Within TASK, Ge₃Si₂Sn (#44) (-1.2% biaxial strain in the (001) plane) is found to have a theoretical band gap of 0.76 eV.